Computed values

Crystal & Space group & System & Theory & Remark & EA [eV] \\
\hline
MgSn$_{2}$As$_{2}$(11$\bar{2}$0) slab & R$\bar{3}$m & film thickness 6.1 Å & DFT-HSE06 & doubtful: this k-mesh is coarse for a metal & 3.7 \\
ordered MgSe$_{0.5}$Te$_{0.5}$(11$\bar{2}$0) slab & R3m & film thickness 19.7 Å & HSE12 & - & 3.2 \\